{"formula": "MnMo2O8", "sg": "P-1", "xc": "r2SCAN+U+rVV10", "averaged Mn self-IFC [N/m]": 455, "averaged Mo self-IFC [N/m]": 774, "averaged O self-IFC [N/m]": 273}
{"formula": "kaolinite (Al2Si2O5(OH)4)", "xc": "r2SCAN+rVV10", "averaged Al self-IFC [N/m]": 347, "averaged H self-IFC [N/m]": 288, "averaged Si self-IFC [N/m]": 788, "averaged O self-IFC [N/m]": 424}